Computed values

Within r²SCAN+rVV10, Hg14CdTe15 (Pm) is found to have a mean surface energy of the equilibrium morphology of 0.18 J m-2, a percentage of total facet area from the dominant form in the equilibrium morphology of 54 %, a flatness of the Wulff construction of 2.16, an equilibrium crystal shape (ECS) elongation of 1.21 and a formation energy E_f of 5 nm NPs of -0.065 eV per atom.